First-principles data

[r2SCAN molecular dynamics] SiGe [F-43m], Si PKA, single 18.8 eV recoil event, 4 Ge nearest neighbours, 144-atom supercell at 0 K, initial velocity ~3° from [100] and 53° from the vector to one of those neighbours, aimed to miss the Ge atom 4.2 Å ahead by 1.8 Å: time to peak potential energy = 149.0 fs, PKA displacement at the potential energy maximum = 5.69 Å, d_min(Ge–Ge) reached in the cell = 2.64 Å, shortest Ge-Si interatomic distance in the supercell during the trajectory = 1.90 Å, d_min(Si–Si) reached in the cell = 1.82 Å
[r2SCAN molecular dynamics] Si [Fd-3m], recoiling Si atom, bonded to 4 Si, 144-atom cell at 0 K, kicked along [0.69 1 -0.38], 54° from pointing at a bonded neighbour, on a line that passes 1.2 Å from the Si atom 4.3 Å ahead, one trajectory after a recoil of 11.9 eV: time to peak potential energy = 100.4 fs, PKA displacement at the potential energy maximum = 3.83 Å, d_min(Si–Si) reached in the cell = 2.02 Å
[r2SCAN molecular dynamics] aluminium oxide, O PKA, corundum, PKA CN = 4 (Al), N = 190 atoms, T = 0 K, impulse ~3° off [11-20] and 24° off a PKA→ligand vector, impact parameter b = 0.2 Å for the O atom 4.8 Å ahead, one MD run with E_PKA = 42.8 eV: time to peak potential energy = 42.8 fs, PKA displacement at the potential energy maximum = 3.51 Å, d_min(Al–Al) reached in the cell = 2.13 Å, shortest Al-O interatomic distance in the supercell during the trajectory = 1.14 Å, d_min(O–O) reached in the cell = 1.29 Å
[r2SCAN molecular dynamics] hafnium dioxide, O PKA, monoclinic baddeleyite structure, axes a < b < c, β = 99°, bonded to 3 Hf, 192-atom cell at 0 K, kicked about 3° off the line of one of its bonds, towards that neighbour, 3° from pointing at a bonded neighbour, 68° from the c axis, on a line that passes 0.1 Å from the Hf atom 2.0 Å ahead, one trajectory after a recoil of 35.7 eV (remark: the pseudopotentials are a few % off in the closest collision): time to peak potential energy = 5.7 fs, PKA displacement at the potential energy maximum = 0.89 Å, d_min(Hf–Hf) reached in the cell = 2.73 Å, shortest Hf-O interatomic distance in the supercell during the trajectory = 1.17 Å, d_min(O–O) reached in the cell = 1.29 Å
[r2SCAN molecular dynamics] Si3N4, recoiling N atom, β-Si3N4 structure, off the threefold axes, bonded to 3 Si, 182-atom cell at 0 K, kicked along [-0.03 -0.1 0.13 1], 60° from pointing at a bonded neighbour, on a line that passes 0.3 Å from the Si atom 3.4 Å ahead, one trajectory after a recoil of 56.3 eV: time to peak potential energy = 62.6 fs, PKA displacement at the potential energy maximum = 3.23 Å, d_min(N–N) reached in the cell = 1.42 Å, shortest N-Si interatomic distance in the supercell during the trajectory = 1.03 Å, d_min(Si–Si) reached in the cell = 1.74 Å
[r2SCAN molecular dynamics] MgO [Fm-3m], recoiling Mg atom, bonded to 6 O, 184-atom cell at 0 K, kicked along [-0.03 0.87 1], 41° from pointing at a bonded neighbour, on a line that passes 0.2 Å from the Mg atom 3.0 Å ahead, one trajectory after a recoil of 39.1 eV: time to peak potential energy = 69.3 fs, PKA displacement at the potential energy maximum = 2.07 Å, d_min(Mg–Mg) reached in the cell = 1.26 Å, shortest Mg-O interatomic distance in the supercell during the trajectory = 1.48 Å, d_min(O–O) reached in the cell = 2.39 Å
[r2SCAN molecular dynamics] Ge [Fd-3m], recoiling Ge atom, bonded to 4 Ge, 144-atom cell at 0 K, kicked along [-1 0.19 0], 47° from pointing at a bonded neighbour, on a line that passes 1.5 Å from the Ge atom 4.5 Å ahead, one trajectory after a recoil of 20.6 eV: time to peak potential energy = 177.8 fs, PKA displacement at the potential energy maximum = 4.18 Å, d_min(Ge–Ge) reached in the cell = 1.91 Å